* monoclinic zirconium(IV) oxide (P2_1/c), Mg at the Zr position, charge -1, spin 1/2, about C1 symmetry, nucleus: Mg with 6 O at 2.02 to 2.23 Å, part of the defect, 2.18 Å from the atom with the most spin: HSE (remark: this charge is never the stable one) e²qQ/h for ²⁵Mg 5.03 MHz, quadrupolar asymmetry parameter η_Q 0.21, integrated spin magnetization in the atom's Voronoi volume -0.004 electrons, spin-up minus spin-down s occupation in the atom's PAW sphere -0.001 electrons, p-projected spin magnetization within the atom's PAW sphere -0.001 electrons
* gas-phase reaction InH2(OiPr) → InH2 + OiPr: a collision-limit estimate on PBE0-D3(BJ) (remark: not checked against measurements) common logarithm of an upper bound on the high-pressure-limit rate constant in s⁻¹ at 200 °C -16.6, common logarithm of an upper bound on the high-pressure-limit rate constant in s⁻¹ at 300 °C -10.5, common logarithm of an upper bound on the high-pressure-limit rate constant in s⁻¹ at 400 °C -6.3
* diamond cubic Si (Fd-3m), Ge on Si's site next to interstitial C, charge 0: r²SCAN (remark: such values missed their lab check; one k-point can split like atoms by about 0.3 eV; the frozen core may make Si's shifts 10 to 20% too large) initial-state shift in Si 2p core-electron binding energy (ΔCEBE) from its perfect-crystal value, for a single atom 1.1 Å from the defect center 0.17 eV, initial-state shift in Si 2p core-electron binding energy (ΔCEBE) from its perfect-crystal value, for a single atom 2.1 Å from the defect center 0.50 eV, initial-state Si 2p BE shift vs. the perfect crystal (avg. of 2 atoms, 3.0 Å from defect center) -0.21 eV, initial-state Si 2p BE shift vs. the perfect crystal (avg. of 2 atoms, 3.4 Å from defect center) 0.09 eV, initial-state Si 2p BE shift vs. the perfect crystal (avg. of 2 atoms, 3.5 Å from defect center) -0.04 eV, initial-state shift in Si 2p core-electron binding energy (ΔCEBE) from its perfect-crystal value, for a single atom 3.7 Å from the defect center 0.10 eV
* La1 Ni1 P1 (P6_3/mmc), relaxed using the r2SCAN functional: HSE06 + Boltzmann transport with a constant mean free path (remark: not checked against measurements) transverse ordinary magnetoresistance Δρ/ρ_0 (three-axis mean, B × mean free path = 100 T·nm) 1.6 %, transverse ordinary magnetoresistance Δρ/ρ_0 (three-axis mean, B × mean free path = 1000 T·nm) 41 %, orbital contribution to the longitudinal magnetoresistance at Bλ = 100 T nm, averaged over x, y and z 0.075 %, orbital contribution to the longitudinal magnetoresistance at Bλ = 1000 T nm, averaged over x, y and z 1.4 %
* bcc elemental tantalum, W at a substitutional site: RPBE (remark: the same calculation in PBEsol missed its lab check) diagonal component of the isotropic elastic dipole tensor, P_11 = P_22 = P_33 (positive for lattice expansion) -3.1 eV
* β-Si3N4(0001) with 6.0 surface NH2 and 6.0 surface NH species per square nanometre, reaction N-H* + N-Si(SiCl3)Cl2* → (N)2Si(SiCl3)Cl* + HCl (later ligand exchange; following N-H* + Si2Cl6 → N-Si(SiCl3)Cl2* + HCl; the grafted Si is bonded to one NH of the surface; SiCl3 = trichlorosilyl), 1.50 nm² slab cell: rev-vdW-DF2//r²SCAN+rVV10 (remark: not checked against measurements) ΔE_r at the best site identified, products at infinite separation 0.83 eV
* W(CH3NCH2)* dissociation to W* + CH3NCH2* over the Si-terminated tetragonal WSi2(112) slab: r²SCAN+rVV10//rev-vdW-DF2 (remark: this method puts whole depositions too far uphill; the surface itself rearranges) reaction energy E_rxn, non-interacting separate adsorbates 1.11 eV
* formation of Al(N(CH3)2)2* and (Cp)* from Al(N(CH3)2)2(Cp)* on CoAl(110) terminated by both Al and Co atoms: harmonic transition-state theory on rev-vdW-DF2 (remark: this method missed its lab check on barriers; the program warned about an electronic state) log10 of the forward rate coefficient in s⁻¹ at 200 °C 8.5, log10 of the forward rate coefficient in s⁻¹ at 300 °C 9.4, log10 of the forward rate coefficient in s⁻¹ at 400 °C 10.1
* Rh(111) with adsorbed cyclo-C(CHCH3)CHCHCHCH: optB88-vdW//rev-vdW-DF2 (remark: the same calculation in rev-vdW-DF2 missed its lab check on binding energies) Gibbs free energy change on adsorption (harmonic) at 200 °C and 10 Pa -2.03 eV, Gibbs free energy change on adsorption (harmonic) at 300 °C and 10 Pa -1.73 eV, Gibbs free energy change on adsorption (harmonic) at 400 °C and 10 Pa -1.42 eV
* F atom elimination from CHFClBr upon gas-phase electron capture to leave the CHClBr⁻ anion: CCSD(T)//ωB97X-D3(BJ) (remark: not checked against measurements) E_th (thermochemical, 0 K) 3.02 eV
* methylated amorphous SiO2 (a model of SiOCH), with 2.8 Si-CH3 and 1.4 OH per nm², carrying the product of O-H* + MoCl5 → O-MoCl4* + HCl, reaction MoCl4* + H2 → MoHCl3* + HCl, 1.45 nm² cell, gas at 10 Pa: transition-state theory on optB88-vdW//r²SCAN+rVV10 (remark: not checked against measurements; from a constrained structure, not a true saddle; one patch of a glass that a learned potential made; the reference surface relaxed to a lower form; the slab may have a lower form; with estimated vibrations) log10 of the net rate per site in s⁻¹ at 150 °C, ignoring competing reactions -6.3, log10 of the net rate per site in s⁻¹ at 250 °C, ignoring competing reactions -4.3, log10 of the net rate per site in s⁻¹ at 350 °C, ignoring competing reactions -2.9, log10 of the net rate per site in s⁻¹ at 450 °C, ignoring competing reactions -1.9
* Pca2_1 ZrO2:Mo with 12.5% Mo and 6.25% charge-compensating vacancies, both on the cation sublattice, cell relaxed to zero stress, single Zr26Mo4O64 SQS, all units switched together via the tetragonal structure: r²SCAN+rVV10 (remark: the tetragonal structure is distorted) V/N_cation at the transition state 34.23 Å^3, theoretical bandgap (at the transition state) 1.54 eV
* NiAl (Pm-3m), Ni on Al's site: PBEsol + dilute-defect thermodynamics (remark: not checked against measurements) apparent defect formation energy at 300 °C, stoichiometric composition 0.67 eV, Arrhenius formation energy at 300 °C in Al-rich material (0.2 at.% excess Al) 2.00 eV, Arrhenius formation energy at 300 °C in Ni-rich material (0.2 at.% excess Ni) 0.00 eV
* molecular O2 at an interstitial site in a-In-Zn-O (In:Zn atomic ratio 1:5), at a site beside a void where it rests at charge 0 as a triplet O2 molecule, with O bonded to Zn at 2.35 Å, Zn at 2.46 Å, and O bonded to Zn at 2.43 Å: r²SCAN (remark: a learned potential made the glass; not checked against measurements, and a related check on crystals missed; one site in one model) charge-state transition level (0/−2) under the CBM 0.35 eV, charge-state transition level (0/−1) under the CBM 0.44 eV, charge-state transition level (−1/−2) under the CBM 0.26 eV
* pair of neutral Rh atoms in vacuum, lowest state found, impact parameter b = 0, vs. E_cm: scalar-relativistic PBE0 (remark: not checked against measurements) distance of closest approach r_0 at E = 1 eV 1.790 Å, distance of closest approach r_0 at E = 3 eV 1.705 Å, distance of closest approach r_0 at E = 10 eV 1.558 Å, distance of closest approach r_0 at E = 30 eV 1.371 Å, distance of closest approach r_0 at E = 100 eV 1.130 Å, distance of closest approach r_0 at E = 300 eV 0.913 Å
* RhAl (Pm-3m), H trapped at a vacancy of Al, H next to 2 Rh and 1 Al: r²SCAN+rVV10 on rescaled r²SCAN geometries (remark: not checked against measurements) interstitial H–vacancy binding energy without zero-point correction (positive = attractive) 1.01 eV, vacancy trap binding energy for the hydrogen interstitial (attraction positive, r2SCAN ZPVE included) 1.02 eV
* initially clean Cu(100) after adsorption of 1.0 I atoms per nm², lateral cell area of 1.01 nm²: r²SCAN+rVV10 (remark: from a provisional projection) mean ICOHP of the intact Cu–Cu back bonds before modification, for surface Cu bonded to 1 I of the added atoms -0.91 eV, ICOHP_avg,after of retained Cu–Cu back bonds for surface Cu coordinated by 1 added I -0.86 eV
* one Ni atom replacing one Al atom 5.4 Å under the Al-terminated (110) face of Al3Ti: rev-vdW-DF2 Δz of Ni from the topmost clean-surface atoms (positive outward) -5.40 Å, distance of Ni from the ideal lattice position 0.05 Å, d_min(Ni–Al) 2.59 Å, d_min(Ni–Ti) 2.84 Å, QTAIM charge of Ni -1.26 e, max. host atom displacement 0.16 Å
* HI adsorbed on the Si-terminated Mo3Si(110) surface: rev-vdW-DF2 (remark: this method missed its lab check on binding energies; some starts fell apart, so it may be short-lived) Gibbs free energy change on adsorption (harmonic) at 200 °C and 10 Pa 0.54 eV, Gibbs free energy change on adsorption (harmonic) at 300 °C and 10 Pa 0.75 eV, Gibbs free energy change on adsorption (harmonic) at 400 °C and 10 Pa 0.97 eV
* one added water molecule (whole or as two hydroxyls) in amorphous In-Ga oxide (In:Ga = 1:2), at a site beside a void where it rests at charge 0 as two hydroxyls, with O bonded to Ga at 1.85 Å, Ga at 1.87 Å, and O bonded to In at 2.18 Å, In at 2.22 Å, Ga at 2.25 Å, Fermi level at the conduction band minimum, against water vapour: HSE (remark: a learned potential made the glass; not checked against measurements, and a related check on crystals missed; without dispersion; one site in one model) E_form, charge state 0 -0.18 eV
* platinum dialuminide (PtAl2) (Fm-3m), fluorite structure, uniaxial tension along [100], all other stress components relaxed: r²SCAN (remark: past the first instability in r2SCAN) strain energy at 25% tensile strain 244.0 meV per atom, strain energy at 27.5% tensile strain 294.4 meV per atom, strain energy at 30% tensile strain 349.3 meV per atom, strain energy at 32.5% tensile strain 409.0 meV per atom, strain energy at 35% tensile strain 473.5 meV per atom, strain energy at 37.5% tensile strain 542.0 meV per atom
* the gas-phase dissociative ionization e⁻ + Al(OAc)3 → Al(OAc)2 + OAc⁺ (rearranged) + 2 e⁻: PBE0-D3(BJ)//ωB97X-D3(BJ) (remark: not checked against measurements) E_th (thermochemical, 0 K) 13.57 eV
* bare monoclinic HfO2(-111), ordered monolayer of the thiol C11H22S (R-SH → RS* + H*, R = undec-10-enyl, H* on a surface anion): rev-vdW-DF2 (remark: not checked against measurements; a small difference, which magnifies errors; at one density or more, protons moved, so the layer isn't quite the equation's product) energy change per molecule added on taking the packing density from 2.29 to 4.58 per nm² (negative if energy is released) -1.5 eV
* gaseous Zr(SiH3)Cl2, name: dichloro(silyl)zirconium: ωB97M-V//ωB97X-D3(BJ) (remark: not checked against measurements) IE_ad (rearranged cation structure) 7.07 eV
* BH3 adsorbed on bare α-Al2O3(0001), coverage 0.73 per nm², intact: ωB97M-V//r²SCAN+rVV10 (remark: not checked against measurements) binding energy relative to ½ B2H6 (negative = more stable than ½ B2H6) -0.89 eV
* substitutional O at the Ni site 1.6 Å below the Ni/Si-terminated NiSi(010) surface, O relaxes to an off-site position, axes chosen so that b < a < c: r²SCAN+rVV10 on rescaled rev-vdW-DF2 geometries (remark: the same calculation in rev-vdW-DF2 missed its lab check on pure metals) reaction energy for replacing one Ni with O, consuming H2O(g) and forming H2(g) and ferromagnetic Ni(s) 0.12 eV, solute segregation energy (zero at the corresponding site 5.0 Å deep, negative where this site is more stable) -2.23 eV
* Ta4AlC3 (P63/mmc), r2SCAN structure: r²SCAN + SOC average Fermi velocity 4.28 ×10⁵ m/s
* cyclo[C(CH2CH3)(SiI2)CHCHCHCH]* → EtCp* + SiI2* on Si-terminated CoSi2(111): r²SCAN+rVV10//rev-vdW-DF2 (remark: the same calculation in rev-vdW-DF2 missed its lab check) forward barrier E_a,fwd, referenced to the adsorbed reactant 0.72 eV
* appearance of F⁺ from gaseous WF5(OH) under electron impact (co-products: WF4(OH) + 2 e⁻): r²SCAN-D4//ωB97X-D3(BJ) (remark: not checked against measurements) E_th (thermochemical, 0 K) 22.67 eV
* the reaction CCHCCH2O* → CCHCCHO* + H* on Ru(10-11): rev-vdW-DF2 (remark: not checked against measurements) reaction energy E_rxn, non-interacting separate adsorbates -0.41 eV
* cadmium(II) telluride (CdTe) (F-43m), non-dissociated 60° dislocation, Burgers vector 1/2⟨110⟩, line along ⟨110⟩, glide plane (111), core structure: glide set, with a 5/7 ring and a single period, dipole array with cores 22 Å apart: r²SCAN (remark: not checked against measurements) total dislocation energy per unit length, core plus elastic, averaged over the Cd and Te cores 0.572 eV/Å, elastic energy prefactor Kb²/(4π) of the dislocation line 0.210 eV/Å, excess volume per unit length, mean of the Cd and Te cores -1.5 Å³/Å
* gaseous ReO2Cl⁺, doublet, cation of: chlorodioxorhenium: ωB97X-D3(BJ) Hirshfeld partial charge on rhenium 1.07 e, Hirshfeld charge per O atom -0.11 e, Hirshfeld partial charge on chlorine 0.14 e, Hirshfeld atomic spin population of rhenium 0.90, Hirshfeld atomic spin population of each O 0.03, Hirshfeld atomic spin population of chlorine 0.03